Calculated properties

Within HSE06 on r²SCAN geometries, a Zn atom (bonded to 5 O; 2.89 Å from the defect) at interstitial H (charge +1; as a hydroxyl; nearest metals In at 2.4 Å, Zn at 2.5 Å, In at 2.6 Å, Zn at 2.9 Å and In at 3.2 Å) in amorphous ternary oxide containing indium and zinc in a mole ratio of 5 to 1 (remark: such values missed their lab check; a learned potential made the glass) is found to have an electric quadrupole interaction constant C_Q(⁶⁷Zn) of 16.3 MHz.
The point defect V_Ga in GaAs (charge 0, spin 3/2, about C3v symmetry, nucleus: Ga with 4 As at 2.45 to 2.47 Å, 2.46 Å from the atom with the most spin, mean of 3 alike) was studied in DFT-HSE06 (remark: the isotropic part lacks core polarization), where its ⁶⁹Ga isotropic hyperfine coupling equals -13.6 MHz and its ⁶⁹Ga anisotropic hyperfine parameter b (A∥ = a + 2b) equals 2.14 MHz.
electron-impact dissociative attachment of SiHF gas forming SiH and F⁻ was studied in PBE0-D3(BJ)//ωB97X-D3(BJ) (remark: not checked against measurements), where its thermochemical onset at 0 K equals 2.73 eV.
The point defect Ti_i in HfZrO4 (space group Cmmm, no. 65) was studied in DFT-r2SCAN (remark: this charge state isn't settled), where its nearest-neighbour Ti–O distance, charge state 0 equals 2.13 Å.